4H-SiC in P6_3mc, No. 186, substitutional Ni impurity at the C site, on the 2a site with 4 Si neighbours at a mean 1.89 Å by DD-RSH-CAM → distance from the Ni atom to its nearest neighbour, Si (charge +2) 2.12 Å, displacement of the Ni atom from the lattice site (charge +2) 1.32 Å, distance from the Ni atom to its nearest neighbour, Si (charge +1) 2.09 Å, displacement of the Ni atom from the lattice site (charge +1) 0.35 Å, distance from the Ni atom to its nearest neighbour, Si (charge 0) 2.04 Å, displacement of the Ni atom from the lattice site (charge 0) 0.32 Å